HSE06 run on orthorhombic CaGe2O5 finished: energy of formation = -2.14 eV per atom
r2SCAN run on Y2NiAl4Si2 in I4/mmm finished: energy of formation = -0.66 eV per atom
LDA run on WMoRb2Br12 in No. 166 (remark: doubtful: it includes the strain energy of another functional's geometry) finished: energy of formation = -1.17 eV per atom
r2SCAN+D3(BJ) run on Ga3In3SSe5 in No. 8 finished: energy of formation = -0.67 eV per atom